Calculated properties

| compound | space group | system | theory | remark | result |
|---|---|---|---|---|---|
| monoclinic zirconia | No. 14 | N on the O site (NO), 3-fold Zr-coordinated O site, mean distance 2.09 Å, total magnetic moment 1 μB for q = +2 and 0 μB for q = +1, metastable configuration for q = +1 | r2SCAN + one-dimensional multiphonon theory with HSE06 coupling | it has rearranged away from the named sites; one charge is never the lowest (negative U); the host also self-traps holes; such values missed their lab check badly, and real capture can be far faster | direct NMP hole capture cross section, 300 K, charge state +1 9.8e-20 cm² |
| Al7ScN8 | No. 8 | Na on the Al site (NaAl), ordered alloy, Wyckoff position 2a, coordinated by 4 N at an average distance of 1.91 Å | HSE06 | this charge state isn't settled | shortest Na–N separation, defect charge +1 2.24 angstrom; Δr(Na) from the lattice site, q = +1 0.12 angstrom; shortest Na–N separation, defect charge 0 2.17 angstrom; Δr(Na) from the lattice site, q = 0 0.13 angstrom |
| amorphous Ga-Zn oxide (Ga:Zn = 2:1) | - | O atom (bonded to 3 Zn at 1.83 to 1.89 Å), defect-free, quenched sample 6 | LAK on r2SCAN geometries | such values missed their lab check; a learned potential made the glass | ¹⁷O quadrupolar coupling constant C_Q 3.58 MHz |
| gaseous Ti(NEt2)4 | - | name: tetrakis(diethylamido)titanium | ωB97M-V//ωB97X-D3(BJ) | - | contribution of titanium 3d atomic orbitals to the molecular orbital holding the excess electron in the relaxed anion 91 %; RMS radius of the excess-electron orbital in the relaxed anion 1.2 angstrom |
| NbCl5* → NbCl4* + Cl* over Si-terminated NbSi2(10-12) in the presence of 3.3 N(CH3)2 per nm² | - | A = 1.53 nm² | rev-vdW-DF2 | the saddle has no imaginary mode on a rigid slab; the surface itself rearranges; the layer rearranges into a higher form than its reference, and a lower one may exist; the search may have missed a lower arrangement of the layer | length of the breaking Nb-Cl bond in the transition state 3.60 angstrom; Bader charge on the adsorbate in the transition state (net) -1.65 e; ΔE_ZPE‡ for the forward reaction -0.01 eV |
| α-quartz SiO2 | P3221 | Ge on Si's site next to interstitial Cu, charge +2, spin 1/2, about C1 symmetry, nucleus: O with 2 Si at 1.65 to 1.67 Å and 1 Cu at 2.24 Å, 2.24 Å from the atom with the most spin | PBEsol on HSE06 geometries | - | a_iso(¹⁷O) -19.9 MHz; electron–nuclear dipolar coupling constant T for ¹⁷O (A∥ = A_iso + 2T) -9.61 MHz; site spin magnetisation (Voronoi-cell integration) 0.054 electrons |
| EtOH adsorbed on bare amorphous Al2O3 | - | associative (non-dissociative) adsorption at 0.90 nm⁻² | r2SCAN+rVV10 | one small patch, and a learned potential made the glass; at best metastable, as a reacted form is lower in r2SCAN+rVV10 | q_ads (Bader, net) 0.00 e; VL shift upon adsorption -1.07 eV |
| Mo(110)/a-Al2O3/Mo(110) MIM structure with 6.2 added oxygen atoms per nm² | - | Al atom (bonded to 4 O at 1.76 to 2.04 Å and 1 N at 1.85 Å; bonded to the added N; 2.6 Å into the amorphous Al2O3 from the electrode's outer plane) at N on O's site (1.0 Å outside the electrode's outer plane) in a stack | LAK ΔSCF on r2SCAN geometries | atoms' shifts narrowly missed their lab check; one small model of the interface; the stack has a lower, rebuilt form; includes a wider rearrangement of the stack; atoms move off their sites; the shift's zero is unsure by a few tenths of an eV; the frozen core made Al's shifts 12% off in test molecules | shift in the aluminum 2p core-electron binding energy from its mean between 3 and 5.5 Å from the metal in defect-free amorphous Al2O3 -1.19 eV |